DFT results

When cleavage through a sheet of V on Ta sites in the (10-10) plane of TaN (P-6m2) (WC-type structure, 2.95 V per nm² or 1 per 4 primitive cells of the plane, neutral cell, cut between atomic planes 1.70 Å apart, with N outermost on one side and Ta on the other) is calculated with r2SCAN meta-GGA (remark: r2SCAN probably overstates the clean faces' magnetism), the rigid decohesion energy at an opening of 0.25 Å is 0.677 J/m², the rigid decohesion energy at an opening of 0.45 Å is 1.749 J/m², the rigid decohesion energy at an opening of 0.52 Å is 2.159 J/m², the rigid decohesion energy at an opening of 0.65 Å is 2.912 J/m², the rigid decohesion energy at an opening of 0.9 Å is 4.131 J/m² and the rigid decohesion energy at an opening of 1.4 Å is 5.563 J/m².